First-principles data

HfTiSi2C4 [P3m1] (-3% biaxial strain in the (0001) plane) was studied in GW (G₀W₀@PBE), where its computed energy band gap equals 1.4 eV.
Measurements on unstrained SiC (6H, P63mc) find a band gap of 3.0 eV (300 K). 6H-carborundum (-0.5% uniaxial strain along [11-20]) was studied in HSE06@PBE, where its computed energy band gap equals 2.9 eV.